Formula & Space group & Method & Volume [Å³/atom] \\
\hline
TiNbS$_4$ & R$\bar{3}$m & GGA-PBEsol & 15.9 \\